Calculated properties

When trigonal GaB2P2Sb in No. 156 is calculated with HSEsol, the computed E_g^dir is 1.178 eV and the hole effective mass (harmonic mean over directions) is 0.237 m_e.
We ran DFT-HSE06 on the (100) facet of monoclinic Y2Sc3GaN6 in No. 12 (6.9 Å thin film) and found that its computed E_g^dir is 1.764 eV.